{"compound": "an extra Ni atom in amorphous Si3N4", "system": "charge -1, mean over cells' lowest sites", "method": "r2SCAN meta-GGA", "remark": "this method missed its lab check; a learned potential made the glass; the guest binds to a flaw of the glass in some cells; charge or spin leaves the guest in some cells", "nearest-neighbor distance of Ni [Å]": 1.95}